{"formula": "aqueous equilibrium [Cd(H2O)7]²⁺ + C10H12N2O8⁴⁻ ⇌ [Cd(C10H12N2O8)(H2O)]²⁻ + 6 H2O", "case": "ligand, in any protonation state: ethylenediaminetetraacetate", "xc": "PBE0-D3(BJ)/SMD//B3LYP-D4 with no outer waters", "remark": "the same calculation in ωB97M-V/SMD missed its lab check; the method's mean absolute error on like measurements is 10.0 log units", "decadic logarithm of the complexation constant at 25 °C": 42.2}
{"formula": "RuO4 adsorbed on fluorinated rutile SnO2(110), with 4.7 terminal F and 4.7 bridging F per nm²", "case": "coverage 0.78 per nm², intact", "xc": "r²SCAN+rVV10", "remark": "not checked against measurements; depends on the slab's thickness", "E_ads (negative for stable adsorption) [eV]": -0.47}